DFT results

crystal & symmetry & system & method & remark & A_iso(¹⁷⁷Hf) [MHz] & axial hyperfine constant b of hafnium-177 with A∥ = a + 2b [MHz] \\
\hline
monoclinic HfO2 & P21/c & P on O's site, charge +2, spin 1/2, on the O site with 3 Hf at a mean 2.08 Å, about C1 symmetry, nucleus: Hf with 6 O at 2.03 to 2.27 Å and 1 P at 2.82 Å, 2.82 Å from the atom with the most spin & PBEsol on HSE06 geometries & this charge is never the stable one; the isotropic part lacks core polarization & 51.3 & 8.37 \\